Simulation summary

At the PBEsol on r2SCAN+rVV10 geometries level, rutile-phase TiO2 containing 1 La and 1 P in place of Ti atoms per 16 formula units (lowest arrangement found, stress-free, space group P1, the ideal rutile cell's axes a ≤ b) (remark: not checked against measurements; the rutile cell is partly reconstructed; the rutile cell can't hold a distortion that may lower it) shows a mean La Born charge Z* parallel to a of 4.01 e, an average Z*bb(La) of 4.25 e, an average c-axis Born charge of lanthanum of 5.41 e, a mean O Born charge Z* parallel to a of -2.70 e, an average Z*bb(O) of -2.76 e and an average c-axis Born charge of oxygen of -3.19 e.